First-principles data

ScZrMn4 (F-43m) by r²SCAN => computed electronic band gap 0.0 eV
monoclinic potassium sodium zinc oxide KNaZnO₂ (C2/c) by HSE06 => computed electronic band gap 3.5 eV